PBEsol on HSE06 geometries predicts that Cu on Ge's site in diamond-cubic Ge (space group Fd-3m) (at the measured lattice, charge -2, spin 1/2, about Cs symmetry, nucleus: Cu with 4 Ge at 2.30 to 2.35 Å, part of the defect, 2.35 Å from the atom with the most spin) (remark: not checked against measurements; probably depends on the cell's size; sensitive to the k-mesh) has a CQ(⁶³Cu) of -22.7 MHz.